[transition-state theory on ωB97M-V//r2SCAN+rVV10] hydroxylated monoclinic-phase ZrO₂ (-111), bridging OH site density 4.5 per nm², reaction O-H* + AlMe2Cl → O-AlMeCl* + CH4 (first ligand exchange), 1.33 nm² cell (remark: r2SCAN+rVV10 missed its lab check on barriers; a lower path may exist): base-10 logarithm of the rate constant (s⁻¹) at 100 °C, with the adsorbed state as the initial state = 1.6, base-10 logarithm of the rate constant (s⁻¹) at 200 °C, with the adsorbed state as the initial state = 3.8, base-10 logarithm of the rate constant (s⁻¹) at 300 °C, with the adsorbed state as the initial state = 5.3, base-10 logarithm of the rate constant (s⁻¹) at 400 °C, with the adsorbed state as the initial state = 6.4